extra C atom at an interstitial site near the amorphous HfO2/amorphous InGaZn4O7 interface, 1.1 Å into the amorphous InGaZn4O7 from interface 2, bonded to 3 O at charge +4, bonded to 1 In + 2 O at charge 0
functional: DFT (r2SCAN)
remark: one site in one model; shallow levels aren't counted; its depth differs with its charge
stable charge state across the a-InGaZn4O7 band gap: 4 e